{"compound": "ScRhPtPd", "space_group": "Pmmm", "method": "r2SCAN meta-GGA", "cell parameter a [Å]": 3.925, "lattice parameter b [Å]": 3.934, "c lattice constant [Å]": 3.987, "ρ_calc [g/cm3]": 12.12, "mean distance to the closest neighbouring atom [Å]": 2.778}
{"compound": "fergusonite lanthanum niobate", "space_group": "C2/c", "system": "+1.2% equibiaxial strain in (001)", "method": "DFT (PBEsol)", "lowest ω_opt(Γ) (< 0 if imaginary) [cm⁻¹]": 94.73, "mean electronic dielectric constant ε_∞": 4.852, "direction-averaged n(0)": 2.203, "experiment": "unstrained LaNbO4 (fergusonite, C2/c): refractive index = 2.187 (single crystal, greatest principal value)"}
{"compound": "CuNiGe3O8", "space_group": "Cm", "system": "-2.25% biaxial strain in the (100) plane, other dimensions held", "method": "BEEF-vdW", "maximum spin magnetic moment on a single atom [μ_B]": 1.539}
{"compound": "ZrAlSb2", "space_group": "Amm2", "method": "r2SCAN meta-GGA", "cell parameter a [Å]": 4.134, "lattice parameter b [Å]": 3.950, "c lattice constant [Å]": 11.27, "ρ_calc [g/cm3]": 6.530, "mean distance to the closest neighbouring atom [Å]": 2.792}
{"compound": "Cs4TeSe", "space_group": "P4/mmm", "method": "vdW-DF3-opt2", "volume per atom [Å3/atom]": 52.2}
{"compound": "Ti2Ge", "space_group": "I4/mmm", "method": "PBEsol+SOC", "density of electronic states g(E) within roughly 0.2 eV on either side of the Fermi level [states/eV per atom]": 0.697, "average Fermi velocity [10⁵ m/s]": 2.212}
{"compound": "V2CuAl", "space_group": "P4/mmm", "method": "revTPSS", "heat of formation [eV atom⁻¹]": -0.13}
{"compound": "Sr3Sc2O5Te", "space_group": "P4/mmm", "method": "SevenNet-l3i5 (machine-learned potential)", "heat of formation [eV atom⁻¹]": -2.93}
{"compound": "NaBa2TaO5", "space_group": "Immm", "method": "MACE-MPA-0 (machine-learned potential)", "heat of formation [eV atom⁻¹]": -2.71}
{"compound": "B11 TiAu", "space_group": "P4/nmm", "method": "DFT (PBEsol)", "(ρλ)_ab [10⁻¹⁶ Ω m²]": 11.17, "ρ_0λ along c [10⁻¹⁶ Ω m²]": 25.91}
{"compound": "La2Ir", "space_group": "Pnnm", "method": "MACE-MPA-0 (machine-learned potential)", "heat of formation [eV atom⁻¹]": -0.63}
{"compound": "InGaAs2", "space_group": "Cm", "system": "+1.5% equibiaxial strain in (001)", "method": "MACE-MPA-0 (machine-learned potential)", "remark": "without LO-TO splitting", "highest Γ-point phonon frequency [cm⁻¹]": 232}
{"compound": "dolomite CaMgC2O6", "space_group": "R-3", "system": "+1.5% uniaxial strain along [0001]", "method": "vdW-DF3-opt1", "E_strain [meV per atom]": 0.554, "uniaxial tensile stress (negative in compression) [GPa]": 1.269}
{"compound": "SrAu2MgGe", "space_group": "Imm2", "method": "DFT (PBEsol)", "polycrystalline longitudinal sound velocity [km/s]": 3.366, "transverse sound velocity v_t of the polycrystalline aggregate [km/s]": 1.604, "Debye temperature from elastic constants [K]": 192.7}
{"compound": "Cd4Bi", "space_group": "P-3m1", "system": "lattice parameters set to In4Bi values", "method": "DFT (PBEsol)", "density of electronic states g(E) within roughly 0.2 eV on either side of the Fermi level [states/eV per atom]": 0.441}
{"compound": "TaMnIrAl", "space_group": "F-43m", "method": "MACE-MPA-0 (machine-learned potential)", "heat of formation [eV atom⁻¹]": -0.58}